First-principles data

At the PET-OMAD-S+D3(BJ) (machine-learned potential) level, sulvanite-type Cu3VTe4 (space group P-43m) shows a mean lattice thermal conductivity at 300 K of 3.156 W/(m K) and a mean lattice thermal conductivity at 300 K with a single isotope of each element of 3.201 W/(m K).
According to DFT-r2SCAN, rock-salt SrS (space group Fm3̄m) has a mean lattice thermal conductivity at 300 K of 13.31 W/(m K) and a mean lattice thermal conductivity at 300 K with a single isotope of each element of 13.43 W/(m K).